crystal, case, functional, remark, result
pristine Mo(110), "MoCl5 adsorbed on a full inhibitor layer of methanethiol (bound by MeSH → CH3S* + ½ H2; 7.8 per nm²), less one molecule per cell,, 10 Pa gas pressure, 1.54 nm² cell", transition-state theory on rev-vdW-DF2//r²SCAN+rVV10, "not checked against measurements; each molecule is taken to wait as the bound ion; the adsorbed precursor is ionized, so this holds only at about one per cell; with estimated vibrations", "log₁₀ of the equilibrium fractional surface coverage of the undissociated molecule at 400 °C, reactions excluded 0.0"
pristine (100) surface of TiN, "bis(cyclopentadienyl)ruthenium adsorbed on a full inhibitor layer of trimethoxy(propyl)silane (bound by Si(nPr)(OMe)3 → SiC5H13O2* + CH3O*; 1.7 per nm²), 10 Pa gas pressure, 1.78 nm² cell", transition-state theory on rev-vdW-DF2//r²SCAN+rVV10, not checked against measurements; with estimated vibrations, "log₁₀ of the equilibrium fractional surface coverage of the undissociated molecule at 250 °C, reactions excluded -9.7"
wurtzite CoO(0001) with 5.7 bridging OH per nm² (a model of cobalt's native oxide), "HfCl4 adsorbed on a full inhibitor layer of butanethiol (bound by BuSH + OH* → C4H9S* + H2O; 5.7 per nm²), less one molecule per cell,, 1.40 nm² cell, gas at 10 Pa", transition-state theory on HSE06-D3(BJ)//r²SCAN+rVV10, not checked against measurements; with estimated vibrations, "log₁₀ of the equilibrium fractional surface coverage of the undissociated molecule at 250 °C, reactions excluded -2.4"
amorphous Al2O3 with 7.2 OH per nm², "H2O adsorbed on a full inhibitor layer of butylphosphonic acid (bound by BuPO3H2 + OH* → PC4H10O3* + H2O; 5.4 per nm²), 1.11 nm² cell, gas at 10 Pa", transition-state theory on rev-vdW-DF2//r²SCAN+rVV10, r2SCAN+rVV10 missed its lab check on layers' densities and losses; one patch of a glass that a learned potential made; the reference surface relaxed to a lower form; the slab has a lower form, "log₁₀ of the equilibrium fractional surface coverage of the undissociated molecule at 250 °C, reactions excluded -8.5"
a-SiO₂ slab with 4.1 surface OH per nm², "bis(ethylbenzene)molybdenum adsorbed on a full inhibitor layer of acetic acid (bound by AcOH + OH* → C2H3O2* + H2O; 3.4 per nm²), less one molecule per cell,, 10 Pa gas pressure, 1.45 nm² cell", transition-state theory on HSE06-D3(BJ)//r²SCAN+rVV10, not checked against measurements; a structure isn't fully relaxed; one patch of a glass that a learned potential made; the slab has a lower form; with estimated vibrations, "log₁₀ of the equilibrium fractional surface coverage of the undissociated molecule at 250 °C, reactions excluded -8.5"
bare W(110), "MoCl5 adsorbed on a full inhibitor layer of tris(dimethylamino)(methyl)silane (bound by SiMe(NMe2)3 → SiC5H15N2* + C2H6N*; 1.3 per nm²), 1.48 nm² cell, gas at 10 Pa", transition-state theory on rev-vdW-DF2//r²SCAN+rVV10, "not checked against measurements; the inhibitors move aside, over an unknown barrier; with estimated vibrations", "log₁₀ of the equilibrium fractional surface coverage of the undissociated molecule at 400 °C, reactions excluded 0.0"
bare Ru(0001), "bis(cyclopentadienyl)ruthenium adsorbed on a full inhibitor layer of butylphosphonic acid (bound by BuPO3H2 → PC4H10O3* + ½ H2; 5.7 per nm²), 1.57 nm² cell, gas at 10 Pa", transition-state theory on rev-vdW-DF2//r²SCAN+rVV10, not checked against measurements; the reference layer relaxed to a lower form; with estimated vibrations, "log₁₀ of the equilibrium fractional surface coverage of the undissociated molecule at 250 °C, reactions excluded -7.4"
a-Si₃N₄ with 4.3 NH₂/nm² and 4.3 NH/nm², "bis(ethylbenzene)molybdenum adsorbed on a full inhibitor layer of acetic acid (bound by AcOH + NH2* → C2H3O2* + NH3; 4.3 per nm²), less one molecule per cell,, 10 Pa gas pressure, 1.16 nm² cell", transition-state theory on rev-vdW-DF2//r²SCAN+rVV10, not checked against measurements; one patch of a glass that a learned potential made; the slab has a lower form; with estimated vibrations, "log₁₀ of the equilibrium fractional surface coverage of the undissociated molecule at 250 °C, reactions excluded -6.8"
"model native oxide of W: a-WO₃, 4.1 OH nm⁻²", "3-hexyne adsorbed, 10 Pa gas pressure, 1.46 nm² cell", transition-state theory on optB88-vdW//r²SCAN+rVV10, not checked against measurements; one patch of a glass that a learned potential made, "log₁₀ of the equilibrium fractional surface coverage of the undissociated molecule at 250 °C, reactions excluded -3.6"
a-HfO₂ slab with 6.7 surface OH per nm², "tricarbonyl(trimethylenemethane)ruthenium adsorbed, 10 Pa gas pressure, 1.19 nm² cell", transition-state theory on HSE06-D3(BJ)//r²SCAN+rVV10, not checked against measurements; one patch of a glass that a learned potential made, "log₁₀ of the equilibrium fractional surface coverage of the undissociated molecule at 250 °C, reactions excluded -3.6"
pristine Pt(111), "MoF6 adsorbed, 10 Pa gas pressure, 1.07 nm² cell", transition-state theory on optB88-vdW//r²SCAN+rVV10, not checked against measurements; a structure isn't fully relaxed; its electronic state is in doubt, "log₁₀ of the equilibrium fractional surface coverage of the undissociated molecule at 250 °C, reactions excluded -6.7"
bare Cu(111), "(cyclopentadienyl)tris(dimethylamido)hafnium adsorbed on a full inhibitor layer of pyrrole (bound by pyrrole → C4H4N* + ½ H2; 4.0 per nm²), less one molecule per cell,, 1.48 nm² cell, gas at 10 Pa", transition-state theory on rev-vdW-DF2//r²SCAN+rVV10, not checked against measurements; with estimated vibrations, "log₁₀ of the equilibrium fractional surface coverage of the undissociated molecule at 250 °C, reactions excluded -6.9"
a-InGaZnO₄ slab with 6.9 surface OH per nm², "tetrakis(dimethylamido)hafnium adsorbed on a full inhibitor layer of aniline (bound by aniline + OH* → C6H6N* + H2O; 4.3 per nm²), less one molecule per cell,, 10 Pa gas pressure, 1.16 nm² cell", transition-state theory on r²SCAN+rVV10, not checked against measurements; one patch of a glass that a learned potential made; the slab has a lower form; with estimated vibrations, "log₁₀ of the equilibrium fractional surface coverage of the undissociated molecule at 250 °C, reactions excluded -7.3"
hydroxylated monoclinic ZrO₂(1̄11) facet bearing 4.5 bridging OH groups per square nanometer, "tetrakis(dimethylamido)hafnium adsorbed on a full inhibitor layer of (dimethylamino)trimethylsilane (bound by SiMe3(NMe2) + H* → SiC3H9* + C2H7N; 3.0 per nm²), 10 Pa gas pressure, 1.33 nm² cell", transition-state theory on r²SCAN+rVV10, not checked against measurements; with estimated vibrations, "log₁₀ of the equilibrium fractional surface coverage of the undissociated molecule at 250 °C, reactions excluded -9.4"
Cu2O(100) with 5.6 bridging OH per nm² (a model of copper's native oxide), "tetrakis(tert-butoxo)hafnium adsorbed, 1.43 nm² cell, gas at 10 Pa", transition-state theory on r²SCAN+rVV10, not checked against measurements; crowded by its periodic images; includes a rearrangement of the surface, "log₁₀ of the equilibrium fractional surface coverage of the undissociated molecule at 250 °C, reactions excluded -5.8"